Ta2Ga (space group I4/mcm, no. 140) was studied in r2SCAN meta-GGA, where its mean interband ε2 from 800 to 2500 nm equals 25.
Within r2SCAN meta-GGA, Ta3Rh3Pd2 (space group Pmmm, no. 47) is found to have a mean interband ε2 from 800 to 2500 nm of 44.
Sc3RhAl3Ge2 (space group P-62m) was studied in r2SCAN meta-GGA, where its mean interband ε2 from 800 to 2500 nm equals 16.
Within r2SCAN meta-GGA, Ta5Ru6Pd (space group Immm, no. 71) is found to have a mean interband ε2 from 800 to 2500 nm of 32.
Within r2SCAN meta-GGA, Pt9InGa2 (space group P4/mmm, no. 123) is found to have a mean interband ε2 from 800 to 2500 nm of 25.
TiMnSn (space group P6_3/mmc, no. 194) was studied in r2SCAN meta-GGA, where its mean interband ε2 from 800 to 2500 nm equals 21.
LaScRu (space group P4/nmm, no. 129) was studied in r2SCAN meta-GGA, where its mean interband ε2 from 800 to 2500 nm equals 28.
Within r2SCAN meta-GGA, Sc2IrAgGa4 (space group Amm2, no. 38) is found to have a mean interband ε2 from 800 to 2500 nm of 29.
Within r2SCAN meta-GGA, La2CuSi3 (space group Fmmm) is found to have a mean interband ε2 from 800 to 2500 nm of 22.
Ca3AuZn8 (space group R3m, no. 160) was studied in r2SCAN meta-GGA, where its mean interband ε2 from 800 to 2500 nm equals 57.
ZrTiSe (space group P4/nmm) was studied in r2SCAN meta-GGA, where its mean interband ε2 from 800 to 2500 nm equals 22.
Ba2Pd6GeTe (space group C2/m, no. 12) was studied in r2SCAN meta-GGA, where its mean interband ε2 from 800 to 2500 nm equals 21.
Within r2SCAN meta-GGA, ScPdSi2 (space group Cmcm, no. 63) is found to have a mean interband ε2 from 800 to 2500 nm of 24.
Within r2SCAN meta-GGA, MoRhPt3 (space group Cm) is found to have a mean interband ε2 from 800 to 2500 nm of 80.
Zr2CuGe4 (space group Cmcm, no. 63) was studied in r2SCAN meta-GGA, where its mean interband ε2 from 800 to 2500 nm equals 36.
Nb4AuZnC2 (space group P-6m2) was studied in r2SCAN meta-GGA, where its mean interband ε2 from 800 to 2500 nm equals 37.
ZrCuSiAs (space group P4/nmm, no. 129) was studied in r2SCAN meta-GGA, where its mean interband ε2 from 800 to 2500 nm equals 25.
Within r2SCAN meta-GGA, Mo2Ga3Al4 (space group C2/m, no. 12) is found to have a mean interband ε2 from 800 to 2500 nm of 18.
Y2MgIr4Ge3 (space group P-4m2) was studied in r2SCAN meta-GGA, where its mean interband ε2 from 800 to 2500 nm equals 27.
Within r2SCAN meta-GGA, Eu4N2HBr (space group R-3m, no. 166) is found to have a mean interband ε2 from 800 to 2500 nm of 8.8.
Ba2ZnGe2 (space group C2/m) was studied in r2SCAN meta-GGA, where its mean interband ε2 from 800 to 2500 nm equals 16.
VCoPdPt (space group I-4m2, no. 119) was studied in r2SCAN meta-GGA, where its mean interband ε2 from 800 to 2500 nm equals 53.
Within r2SCAN meta-GGA, CaPd6Al4 (space group P-6m2, no. 187) is found to have a mean interband ε2 from 800 to 2500 nm of 43.
Within r2SCAN meta-GGA, NbRuIrPt (space group Pmmm, no. 47) is found to have a mean interband ε2 from 800 to 2500 nm of 30.